Calculated properties

At the DFT-HSE06 level, interstitial H near the interface of HfO2 on GaN(0001) (3.9 Å into the amorphous HfO2 from interface 1, the Ga face, (0001), of GaN against HfO2, bonded to 1 O at charge +1, bonded to 3 Hf at charge -1) (remark: one site in one model; its depth differs with its charge) shows a M_tot (spin) for charge state -1 of 0.00 μ_B, a distance from the H atom to its nearest bonded neighbor, Hf, in the -1 charge state of 2.034 angstrom and an IAO charge of the H atom, charge state -1 of -0.27 e.
According to rev-vdW-DF2//r²SCAN+rVV10, the etch step *AlCl + HCl(g) → *AlCl-Cl + H (on 1 N), where Cl is shared with Al (HCl splitting its H-Cl bond; once the site has reacted with 1 HCl) on bare AlN(10-10) (0.93 nm² cell) (remark: not checked against measurements) has a reactant adsorption energy (negative if bound) of -0.88 eV.
According to G0W0@ωB97X-D3(BJ)//ωB97X-D3(BJ), gaseous In(OH)(Me-amd)2 (name: bis(N,N'-dimethylacetamidinato)(hydroxo)indium) (remark: not checked against measurements) has a binding energy of occupied level 14, counted from the highest, with levels of like energy grouped of 16.1 eV, a binding energy of occupied level 15, counted from the highest, with levels of like energy grouped of 16.2 eV, a binding energy of occupied level 16, counted from the highest, with levels of like energy grouped of 17.2 eV, a binding energy of occupied level 17, counted from the highest, with levels of like energy grouped of 21.0 eV, a binding energy of occupied level 18, counted from the highest, with levels of like energy grouped of 22.5 eV and a binding energy of occupied level 19, counted from the highest, with levels of like energy grouped of 23.0 eV.
At the ωB97M-V/SMD//B3LYP-D4 with 12 explicit outer waters plus a DLPNO-CCSD(T) correction found without them level, complex formation in water (C4H6O5 + [Ge(OH)6]²⁻ → [Ge(C4H3O5)(OH)3]²⁻ + 3 H2O) (ligand, in any protonation state: L-malate) (remark: not checked against measurements, and ωB97M-V/SMD's mean absolute error on binding constants is 2.5 log units) shows a log K at 25 °C of 19.1.
At the r²SCAN-D4//rev-vdW-DF2 level, solid Mg2(thd)2(dmamp)2 (molecular solid, P-1, 1 f.u. per primitive cell) (remark: the same calculation in rev-vdW-DF2 missed its lab check on differences between like compounds; melting and decomposition are ignored; this method overstates metal-organics' vapor pressures, on average over tenfold; a very soft mode may overstate the entropy and pressure) shows a log10 VP (Pa, 25 °C) of -4.3, a log10 VP (Pa, 150 °C) of 3.2, a log10 VP (Pa, 200 °C) of 5.1, a log10 VP (Pa, 250 °C) of 6.6 and a T_sub(P_vap = 1 Torr) of 399 K.
At the harmonic transition-state theory on rev-vdW-DF2 level, the reaction Rh(CH2CHCHCH2)(Cp)* + H* → Rh(CH2CHCHCH2)* + CpH* on Rh(111) precovered with 12.7 H per nm² (1.57 nm² cell) (remark: this method missed its lab check on clean surfaces' barriers; an adsorbate's ring lies on the surface, and has nearly left its metal; an adsorbed state may be short-lived; the barrier may be too low, as DFT didn't follow the whole path; may be too fast, as any rise to the separated fragments isn't counted) shows a log10 of the forward rate constant in site⁻¹ s⁻¹ at 200 °C and unit coverages of 5.4, a log10 of the forward rate constant in site⁻¹ s⁻¹ at 300 °C and unit coverages of 6.8 and a log10 of the forward rate constant in site⁻¹ s⁻¹ at 400 °C and unit coverages of 7.7.
According to r²SCAN+rVV10, one H2O molecule in amorphous Nb2O5 (at one cell's bottleneck, centred 1.93 Å from the nearest atom of the undisturbed glass, closest contact H to O 1.69 Å, at the transition state) (remark: a learned potential made the glass; for the intact gas, which may also react with the glass) has an atoms-in-molecules (AIM) net molecular charge of 0.06 e, a length of the molecule's longest bond of 0.981 angstrom, a displacement of the most displaced atom of the amorphous host of 0.46 angstrom and a glass strain energy of 1.20 eV.
According to DFT-r2SCAN, an O atom (bonded to 4 Zn; 2.77 Å from the defect) at interstitial H (charge -1; as H on metal; nearest metals Zn at 1.6 Å, Zn at 1.9 Å, In at 2.2 Å, Zn at 3.0 Å and Zn at 3.1 Å) in amorphous ternary oxide containing indium and zinc in a mole ratio of 1 to 3 (remark: not checked against measurements; a learned potential made the glass; usually not the lowest form at this charge; without the cell's charged background, about 0.2 eV higher per unit of positive charge; with the core hole its sign may differ) has a ΔE_B(O 1s, initial state) with respect to the pristine-film O average of -0.26 eV and an O 1s BE shift (initial state only, same atom, defective minus pristine) of -0.04 eV.
At the DFT-HSE06 level, a Ga atom (bonded to 4 O at 1.86 to 2.02 Å and 1 F at 1.97 Å; bonded to the added F; 2.4 Å into the amorphous InGaZnO4 from the interface) at an O vacancy with added H and F (charge +2; 2.9 Å into the amorphous InGaZnO4 from the interface) in a stack of bilayer of a-SiO2 on top of a-InGaZnO4 (remark: one small model of the interface; includes a wider rearrangement of the stack) shows an IAO-derived net atomic charge q(Ga) in the ground state of 1.12 e.
At the r²SCAN ΔSCF on HSE06 geometries level, an O atom (bonded to 3 Si at 1.77 to 1.89 Å; 2.3 Å from the defect's centre; 1.9 Å into the amorphous SiO2 from the Si0.75Ge0.25/SiO2 interface at the channel's upper face) at a Si dangling bond (backed by one Ge, one O and one Si) with added S (charge +1; at the Si0.75Ge0.25/SiO2 interface at the channel's upper face) in a stack of HfO2/SiO2/Si0.75Ge0.25(001) (channel strained to Si) (remark: atoms' shifts narrowly missed their lab check; one small model of the interface; the alloy is an ordered stand-in; the defect has rebonded away from its first site) shows an O 1s core-electron binding energy (CEBE) minus its mean inside the amorphous SiO2 on the channel's top face without the defect of 1.56 eV.
According to DFT-HSE06, a nearest-neighbor Ta(Hf)–S(O) pair in monoclinic HfO2 [P21/c] (minimum-energy configuration at every charge state) (remark: the supercell may bias an open shell's anisotropy; not checked against measurements) has an ε(0/-1) − E_VBM at ΔV/V = -1.5% (hydrostatic) of 4.936 eV, an ε(0/-1) − E_VBM at ΔV/V = +1.5% (hydrostatic) of 4.858 eV, a (0/-1) charge transition level above the VBM at -2% biaxial strain in the (001) plane of 5.000 eV, a (0/-1) charge transition level above the VBM at +2% biaxial strain in the (001) plane of 4.803 eV, a thermodynamic transition level ε(0/-1) relative to the valence band maximum, uniaxial stress along [100] giving -1% strain of 4.937 eV and a thermodynamic transition level ε(0/-1) relative to the valence band maximum, uniaxial stress along [100] giving +1% strain of 4.838 eV.
At the RPBE//rev-vdW-DF2 level, CH3 adsorbed on Mo/Si-terminated tetragonal MoSi2(110) (remark: the same calculation in rev-vdW-DF2 missed its lab check on binding energies) shows a harmonic Gibbs free energy of adsorption at 10 Pa and 200 °C of -0.21 eV, a harmonic Gibbs free energy of adsorption at 10 Pa and 300 °C of 0.04 eV and a harmonic Gibbs free energy of adsorption at 10 Pa and 400 °C of 0.29 eV.
At the r²SCAN+rVV10//rev-vdW-DF2 level, dissociation of adsorbed SiHCl3 into SiCl3* and H* on Si-terminated CoSi2(111) bearing 6.3 CH2CHCH2 per nm² (slab cell with a surface area of 1.12 nm²) (remark: the same calculation in rev-vdW-DF2 missed its lab check on clean surfaces' barriers; the barrier may be too high, as the path starts above the reactants' lowest state; the surface itself rearranges; the layer rearranges into a higher form than its reference, and a lower one may exist; the search may have missed a lower arrangement of the layer; the barrier may be too low, as DFT didn't follow the whole path) shows a saddle-point energy with respect to the gaseous reactant of 1.89 eV.
At the r²SCAN on HSE06 geometries level, Mo(Zr) in monoclinic ZrO2 (charge 0, spin 1, about C1 symmetry, nucleus: Zr with 7 O at 2.06 to 2.26 Å, 3.45 Å from the atom with the most spin) (remark: not checked against measurements) shows a C_Q(⁹¹Zr) of -22.0 MHz.
According to harmonic transition-state theory on optB88-vdW//rev-vdW-DF2, the reaction Ru(acac)2(CO)2* → Ru(acac)(CO)2* + acac* on Al-terminated RuAl(100) precovered with 1.9 CH3CH(CH2)CH3 per nm² (1.61 nm² cell, acac: acetylacetonate) (remark: the same calculation in rev-vdW-DF2 missed its lab check on clean surfaces' barriers; may be too fast, as any rise to the separated fragments isn't counted) has a log10(k_1/s⁻¹), forward step, T = 200 °C of 13.0, a log10(k_1/s⁻¹), forward step, T = 300 °C of 13.1 and a log10(k_1/s⁻¹), forward step, T = 400 °C of 13.1.
According to DFT-r2SCAN, a Ga atom (bonded to 5 O; 3.55 Å from the defect) at an O vacancy (charge 0; the missing O was bonded to 1 In and 2 Ga; nearest metals Ga at 1.5 Å, Ga at 1.7 Å, In at 2.2 Å, Ga at 3.5 Å and Ga at 3.6 Å) in amorphous In-Ga oxide (In:Ga = 1:5) (remark: such values missed their lab check; a learned potential made the glass) has a quadrupole interaction constant C_Q of the ⁷¹Ga nucleus of 15.6 MHz and an EFG tensor asymmetry of 0.51.
According to r²SCAN+rVV10, a C atom (in a molecule with no bond to the surface; bonded to 3 H and O; one of 3 alike) of intact adsorbed SiPh(OMe)3 on NH2- and NH-covered beta-phase Si3N4(0001) (6.0 and 6.0 per nm², respectively) (at a coverage of 0.67/nm²) has a r(C-H) of 1.09 angstrom, a r(C-O) of 1.43 angstrom and a height z (z = 0 at the top heavy atom of the adsorbate-free surface) of 2.8 angstrom.
According to HSE06 on r²SCAN geometries, an In atom (bonded to 5 O and 1 H; to 6 O without the defect; 2.15 Å from the defect) at an O vacancy holding two H (charge 0; as two H on metals; the missing O was bonded to 3 Ga; nearest metals Ga at 2.1 Å, Ga at 2.3 Å, Ga at 2.9 Å, Zn at 3.0 Å and Ga at 3.2 Å) in amorphous In-Ga-Zn-O (In:Ga:Zn = 1:4:1) (remark: such values missed their lab check, which had only other elements; a learned potential made the glass; includes a lasting rearrangement of the glass) has a QCC C_Q for In-115 of -191 MHz.
According to HSE06 ΔSCF, an O atom (bonded to 3 Al at 1.82 to 1.88 Å; 4.3 Å from the defect's centre; 4.4 Å into the amorphous Al2O3 from the interface at the N face (000-1) of GaN) at interstitial H (charge +1; 2.6 Å into the amorphous Al2O3 from the interface at the Ga face (0001) of GaN) in a stack of Al2O3 on GaN(0001) (remark: atoms' shifts narrowly missed their lab check; one small model of the interface; the glass has partly ordered) has a change in the same atom's O 1s binding energy on introducing the defect of 0.30 eV.
According to G0W0@ωB97X-D3(BJ)//ωB97X-D3(BJ), gaseous Ir(allyl)(CO)2 (name: (allyl)dicarbonyliridium) (remark: not checked against measurements) has a binding energy of occupied level 13, counted from the highest, with levels of like energy grouped of 19.1 eV, a binding energy of occupied level 14, counted from the highest, with levels of like energy grouped of 22.2 eV, a binding energy of occupied level 15, counted from the highest, with levels of like energy grouped of 25.9 eV and a binding energy of occupied level 16, counted from the highest, with levels of like energy grouped of 34.4 eV.
According to r²SCAN+rVV10//rev-vdW-DF2, the reaction CH3C(CH)(O)O* + O* → CH3C(C)(O)O* + OH* on Ir(100) (remark: not checked against measurements) has a ΔE_rxn (species adsorbed separately) of 0.05 eV.
At the DFT-PBEsol level, the band of the O-H stretch of weakly hydrogen-bonded OH bonded to Si (the lower in wavenumber of 2 such; one mode per cell) at the reacting site after the step O-SiMe3* + ZnEt2 → O-ZnEt* + SiMe3Et (earlier: SiMe3(NMe2) binds at O-H and loses NMe2 as HNMe2) on (101)-oriented alpha-cristobalite SiO2 with 4.9 Q3 Si-OH surface sites per nm² (1.6 nm² per periodic cell) (remark: such values missed their lab check in r2SCAN+rVV10; the product may have lower forms) shows a band position (harmonic approximation) of 3496 cm^-1.
According to r²SCAN on HSE06 geometries, a nearest-neighbor N(O)–Ca(Ga) pair in monoclinic Ga2O3 (charge +3, spin 1/2, on the O site with 3 Ga at a mean 1.91 Å and the Ga site with 6 O at a mean 2.00 Å, about C1 symmetry, nucleus: O with 1 N at 1.33 Å and 1 Ga at 2.02 Å, 1.33 Å from the atom with the most spin) has a ¹⁷O quadrupole coupling constant of -11.4 MHz and a site spin magnetisation (Voronoi-cell integration) of 0.157 electrons.
At the DFT-HSE06 level, W on C's site in C [Fd-3m] (charge +2, W relaxed off the site) (remark: from a small supercell, whose images affect the defect strongly) shows a minimum principal value of the onsite force-constant tensor Φ_ii of the tungsten atom of 37.5 eV/Å², an intermediate principal on-site spring constant k_mid of tungsten of 82.0 eV/Å² and a W self-force constant along the stiffest principal axis of 82.0 eV/Å².